{"formula": "glassy As0.14Sb0.25Se0.61", "xc": "r2SCAN+rVV10", "remark": "a learned potential made the glass; this method failed its lab check; its conductivities tend to be low", "Allen-Feldman thermal conductivity at 300 K [W/(m K)]": 0.162, "thermal diffusivity at 300 K [mm²/s]": 0.122}
{"formula": "amorphous La51Nb49 oxide", "xc": "r2SCAN+rVV10", "remark": "a learned potential made the glass", "harmonic heat capacity (500 K) [J/(g K)]": 0.454, "harmonic heat capacity (600 K) [J/(g K)]": 0.468}
{"formula": "amorphous As31Ge17Se29Te23", "xc": "r2SCAN+rVV10", "remark": "a learned potential made the glass; this method failed its lab check; its conductivities tend to be low", "Allen-Feldman thermal conductivity (600 K) [W/(m K)]": 0.136}
{"formula": "amorphous In76Ga11Si7Zn6 oxide", "xc": "r2SCAN+rVV10", "remark": "a learned potential made the glass", "density [g/cm³]": 6.342, "Young's modulus [GPa]": 104.505, "mean coordination of the cations": 5.326, "mean bond length [Å]": 2.096, "formation energy [eV/atom]": -1.891}
{"formula": "a-(In2O3)0.299(Ga2O3)0.194(SnO2)0.343(ZnO)0.164", "xc": "r2SCAN+rVV10", "remark": "a learned potential made the glass", "harmonic heat capacity (500 K) [J/(g K)]": 0.465, "harmonic heat capacity (600 K) [J/(g K)]": 0.479}
{"formula": "glassy Al0.52Si0.35Hf0.13O1.74", "xc": "r2SCAN+rVV10", "remark": "a learned potential made the glass", "mean Born charge (Al) [e]": 2.80, "mean Born charge (Hf) [e]": 4.34, "mean Born charge (O) [e]": -1.82, "mean Born charge (Si) [e]": 3.25}
{"formula": "glassy Sn0.39Ga0.22Zn0.22Al0.17O1.585", "xc": "r2SCAN+rVV10", "remark": "a learned potential made the glass", "mean Born charge (Al) [e]": 2.90, "mean Born charge (Ga) [e]": 3.02, "mean Born charge (O) [e]": -2.01, "mean Born charge (Sn) [e]": 3.99, "mean Born charge (Zn) [e]": 2.17}
{"formula": "amorphous Ge41Si25Se29S5", "xc": "r2SCAN+rVV10", "remark": "a learned potential made the glass; this method failed its lab check; its conductivities tend to be low", "Allen-Feldman thermal conductivity (600 K) [W/(m K)]": 0.249}
{"formula": "glassy Sn0.31Zn0.3Si0.24Ga0.15O1.625", "xc": "r2SCAN+rVV10", "remark": "a learned potential made the glass", "electronic dielectric constant": 3.48, "static dielectric constant": 11.0}
{"formula": "glassy Si0.74Al0.26O1.87", "xc": "r2SCAN+rVV10", "remark": "a learned potential made the glass; the cells have voids; this method failed its lab check; its conductivities tend to be low", "Allen-Feldman thermal conductivity at 300 K [W/(m K)]": 0.902, "thermal diffusivity at 300 K [mm²/s]": 0.518}
{"formula": "glassy Al–Si–O (25 at.% Al, 12.5 at.% Si and 62.5 at.% O)", "case": "substitutional germanium on the aluminum site (Ge_Al), average over sites, Fermi level at the valence band maximum, relative to elemental Ge and face-centred cubic Al", "xc": "r2SCAN", "remark": "the same calculation in HSE06 failed its lab check; a learned potential made the glass", "formation energy (charge +1) [eV]": 2.85, "formation energy (charge 0) [eV]": 5.60, "formation energy (charge -1) [eV]": 7.99}
{"formula": "glassy AlSiOxNy (Al:Si = 75:25, O:N = 50:50)", "xc": "r2SCAN+rVV10", "remark": "a learned potential made the glass", "Cahill-Pohl minimum thermal conductivity at 300 K [W/(m K)]": 1.5, "Cahill-Pohl minimum thermal conductivity at high temperature [W/(m K)]": 2.1, "longitudinal speed of sound [km/s]": 8.87, "transverse speed of sound [km/s]": 4.99}
{"formula": "amorphous InGaZnO4", "case": "interstitial O, mean over sites", "xc": "HSE06", "remark": "this method failed its lab check; a learned potential made the glass", "transition level above valence band (0/-2) [eV]": 1.74, "transition level below conduction band (0/-2) [eV]": 0.95}
{"formula": "glassy Al0.67Ba0.33O1.335", "xc": "r2SCAN+rVV10", "remark": "a learned potential made the glass; this method failed its lab check; its conductivities tend to be low", "Allen-Feldman thermal conductivity at 300 K [W/(m K)]": 0.689, "thermal diffusivity at 300 K [mm²/s]": 0.362}
{"formula": "glassy Al0.36Ge0.3Zr0.19La0.15O1.745", "xc": "r2SCAN+rVV10", "remark": "a learned potential made the glass", "electronic dielectric constant": 3.49, "static dielectric constant": 14.0}
{"formula": "glassy Ge0.2As0.07Te0.44Se0.29", "xc": "r2SCAN+rVV10", "remark": "a learned potential made the glass", "density [g/cm³]": 4.925, "Young's modulus [GPa]": 17.249, "mean coordination": 2.510, "mean bond length [Å]": 2.554, "formation energy [eV/atom]": -0.033}